With r²SCAN, we obtain for a (100)-oriented surface of orthorhombic Pd3Sb (palladium antimonide) (Pmma, #51) a surface energy of 1.03 J/m2.